[DFT-PBEsol] hexagonal gallium(III) phosphide, +1.5% biaxial strain in the (0001) plane, other dimensions held: hole effective mass (harmonic mean over directions) = 0.245 m_0, E(ε) − E(0) = 5.852 meV per atom, mean biaxial stress (tension positive) = 3.007 GPa [observed: unstrained GaP (F-43m): hole mass 0.5 m_e (mean value)]
[DFT (r2SCAN)] Hg3S2Se [P3m1] (remark: doubtful): shear modulus (VRH average) = 13.74 GPa, E_VRH = 38.05 GPa, elastic stiffness constant C11 = 74.34 GPa, elastic stiffness constant C12 = 49.87 GPa, elastic stiffness constant C13 = 40.36 GPa, elastic stiffness constant C33 = 85.56 GPa
[DFT-PBEsol] Al3In2As4Sb [Cm], on the lattice of Ga2Al3As4Sb: nearest-neighbor distance averaged over all atoms = 2.467 angstrom, avg. NN distance at the In site (4 neighbors) = 2.542 angstrom
[PBE0] Mo4Se4TeS3 [Cm]: calculated electronic band gap = 1.71 eV